Calculations on Sn2Cd4Se3Te3 (P3m1) with DFT (PBEsol) yield a hole mass (harmonic mean over directions) of 0.315 m_e.

Calculations on CaHf2O5 (Cmcm) (+1.5% biaxial strain in the (001) plane) with DFT (LDA) (remark: doubtful) yield a hole mass (harmonic mean over directions) of 1.336 m_e.

With DFT (PBEsol), we obtain for trigonal ordered Mg0.5Cd0.25Zn0.25O (P3m1) a hole mass (harmonic mean over directions) of 1.036 m_e, a shear modulus (Hill average) of 34.83 GPa, a Young's modulus (Hill average) of 95.24 GPa, an elastic constant C11 of 166.0 GPa and an elastic constant C12 of 94.13 GPa.

With LAK, we obtain for tetragonal Cl1 Hg1 I1 (P-4m2) (remark: doubtful) a hole mass (harmonic mean over directions) of 0.632 m_e.